At the DFT (PBE) level, EuMnSb2 (space group I4/mmm) (remark: not the ground state) shows a net magnetic moment μ of 2.62 μB per atom.

According to DFT-LDA, Ni (space group Fm-3m) has a net magnetic moment μ of 0.60 μB per atom. When it is measured, the saturation moment per atom is 0.616 μB (fcc, ground state, T = 0).

At the DFT (PBE) level, elemental iron (space group I4/mmm) (+2.4% axial strain in the [001] direction) shows a net magnetic moment μ of 0.00 μB per atom. In experiments on Fe (bct, I4/mmm), the saturation moment per atom is 2.2 μB (40 K, 0.8 nm film on MgO(001), Au capped, polarised neutron reflection).

At the DFT (PBEsol) level, MnFeCo (space group I4mm) (remark: doubtful) shows a net magnetic moment μ of 0.42 μB per atom.

According to DFT (PBE), TiVO4 (space group Cmmm) (-1% uniaxial strain along [010]) has a net magnetic moment μ of 0.17 μB per atom.

At the rev-vdW-DF2 level, TiPbCSn (space group P3m1) shows a net magnetic moment μ of 0.17 μB per atom.

At the LDA (VWN) level, CsCl-type HgMn (space group Pm-3m) (+1% uniaxial strain along [001]) shows a net magnetic moment μ of 0.00 μB per atom.

According to DFT (PBEsol), Ti4V4CN7 (space group Amm2) (remark: doubtful) has a net magnetic moment μ of 0.10 μB per atom.

At the DFT (r2SCAN) level, Cd$_{2}$CrO$_{4}$ (space group I4/mmm) (under an applied pressure of 15 GPa) shows a net magnetic moment μ of 0.29 μB per atom.

At the PBEsol+U level, thallium manganese trifluoride (space group Pm$\bar{3}$m) (+2.25% axial strain in the [001] direction) shows a net magnetic moment μ of 0.00 μB per atom.

At the DFT (PBEsol) level, MnPtSb (space group P-43m) shows a net magnetic moment μ of 1.30 μB per atom. When MnPtSb (C1b, F-43m) is measured, the saturation moment per atom is 1.38 μB (0 K, slowly cooled from 850 C, ordered).

At the DFT (PBE) level, FeIrNi$_{2}$ (space group Pmm2) (under an applied pressure of 12 GPa) shows a net magnetic moment μ of 1.04 μB per atom.

According to WC, Mn$_{2}$PtPd$_{5}$ (space group P4/mmm) (+1.6% isotropic strain within the (110) plane) has a net magnetic moment μ of 1.08 μB per atom.

At the DFT (PBEsol) level, LuFe$_{6}$Ge$_{3}$Si$_{3}$ (space group P$\bar{6}$m2) shows a net magnetic moment μ of 0.51 μB per atom.

At the DFT (r2SCAN) level, K$_{2}$CoPtF$_{6}$ (space group P4/mmm) (remark: doubtful: a missing or small moment may come from starting with too little spin, or none) shows a net magnetic moment μ of 0.23 μB per atom.

According to PW91, EuSnNSb (space group P3m1) has a net magnetic moment μ of 1.78 μB per atom.